First-principles data

## Cu3PO4 (space group No. 215), CB electrons
HSE06 + SOC results
maximum S²σ/τ at room temperature: 2.8 ×10¹⁰ W/(m K² s)
maximum S²σ/τ at 600 K: 7.9 ×10¹⁰ W/(m K² s)
maximum S²σ/τ at 900 K: 14 ×10¹⁰ W/(m K² s)

## HfNI (space group No. 166), CB electrons
HSE06 + SOC results
maximum S²σ/τ at room temperature: 12 ×10¹⁰ W/(m K² s)
maximum S²σ/τ at 600 K: 24 ×10¹⁰ W/(m K² s)
maximum S²σ/τ at 900 K: 36 ×10¹⁰ W/(m K² s)

## C16H11Cl4CsO6 (space group P-1), electrons
r²SCAN + SOC results
maximum S²σ/τ at room temperature: 5.3 ×10¹⁰ W/(m K² s)
maximum S²σ/τ at 600 K: 7.9 ×10¹⁰ W/(m K² s)
maximum S²σ/τ at 900 K: 7.5 ×10¹⁰ W/(m K² s)

## mercury tin selenide (HgSnSe) (space group No. 156), p-type carriers
r²SCAN + SOC results
remark: The undoped crystal's own electrons and holes change the coefficient by 10 μV/K or more up to 10²⁰ per cm³ at 300 K, up to 10²¹ at 600 K and up to 10²¹ at 900 K, and the second set's often at heavier doping and lower temperature too. Those values, of which some even have their sign reversed, hang on the overlap, and on giving electrons and holes the same relaxation time. r2SCAN can close a real gap. HSE06 gives these bands no gap
maximum S²σ/τ at room temperature: 4.6 ×10¹⁰ W/(m K² s)
maximum S²σ/τ at 600 K: 13 ×10¹⁰ W/(m K² s)
maximum S²σ/τ at 900 K: 17 ×10¹⁰ W/(m K² s)